compound; space group; system; method; calculated bandgap energy [eV]
monoclinic thallous carbonate (Tl2CO3); C2/m, no. 12; (001) slab, 19.2 Å film; DFT-LDA; 2.63